Computed values

Compound  System  Theory  Remark  Impurity segregation energy from substitutional solution in bulk ruthenium, energetically most favourable site (negative if bound) [eV]
Cu-decorated (21-31) twin boundary in hcp Ru  one segregated atom for every 0.93 nm² of boundary  DFT-PBEsol  the same calculation in r2SCAN missed its lab check  -0.74